DFT results

| compound | space group | expt. | functional | result |
|---|---|---|---|---|
| CaNb₂O₄ | Pbcm, orthorhombic | - | r2SCAN+rVV10 | density 5.52 g/cm³; energy above competing phases -78 meV/atom; cohesive energy 6.83 eV/atom |
| YSbSe₃ | P2₁/m, monoclinic | - | r2SCAN+rVV10 | density 5.24 g/cm³; energy above competing phases 30 meV/atom; cohesive energy 4.26 eV/atom |
| ZnS | P63mc | ZnS (phase not stated): density 4.087 g/cm³ (298 K); ZnS (β, F-43m): cohesive energy 3.17 eV per atom (298 K) | r²SCAN | density 4.13 g/cm³; energy above competing phases -599 meV/atom; cohesive energy 3.19 eV/atom |
| Mg2CdTe3 | P3m1 | - | r2SCAN+rVV10 | density 4.45 g/cm³; energy above competing phases 2 meV/atom; cohesive energy 2.94 eV/atom |
| Y₂Si₄CN₆ | P2₁/c, monoclinic | density 4.23 g/cm³ (X-ray density) | r²SCAN | density 4.23 g/cm³; energy above competing phases -35 meV/atom; cohesive energy 6.28 eV/atom |
| Mg₃TiO₄ | Pm3̄m, cubic | - | r²SCAN | density 3.98 g/cm³; energy above competing phases 183 meV/atom; cohesive energy 5.40 eV/atom; states at Fermi level 0.14 per eV per atom |
| CuGeAsTe | R3m, rhombohedral | - | HSE06+D3 | density 5.99 g/cm³; energy above competing phases 70 meV/atom |
| Hf₆In₂N | P3̄m1, trigonal | - | r²SCAN | density 12.43 g/cm³; energy above competing phases 37 meV/atom; cohesive energy 5.89 eV/atom; states at Fermi level 0.62 per eV per atom |